Simulation summary

compound; case; theory; remark; energy to remove a neutral HfCl3 fragment to infinity without any relaxation [eV]
amorphous HfO2 after 5.0 per nm² O-to-2 Cl replacements on the bare surface; recoil ejection of HfCl3 from the surface, HfCl3 kicked collectively along the outward normal, 1 Hf–O + 2 Hf–Cl bonds to the surface, Hf depth 1.94 Å below the top atom, cell area 1.19 nm², 0 K; r²SCAN+rVV10 on r²SCAN geometries; "not checked against measurements; a learned potential made the glass"; 7.25